formula & case & functional & remark & ²⁷Al isotropic hyperfine coupling constant [MHz] & ²⁷Al anisotropic hyperfine constant b (A∥ = a + 2b) [MHz] \\
\hline
α-Al₂O₃ & pair made of Cl replacing O and Ca replacing Al (Cl(O)–Ca(Al)), charge +1, spin 1/2, about C1 symmetry, nucleus: Al with 6 O at 1.80 to 2.04 Å, 2.01 Å from the atom with the most spin & r2SCAN on HSE06 geometries & the isotropic part lacks core polarization & -12.1 & 0.63 \\
AlN & pair made of a N vacancy and Hf replacing Al (V(N)–Hf(Al)), charge +1, spin 1/2, about Cs symmetry, nucleus: Al with 3 N at 1.86 to 1.89 Å, 2.98 Å from the atom with the most spin & PBEsol on HSE06 geometries & the isotropic part lacks core polarization & -16.6 & -1.46 \\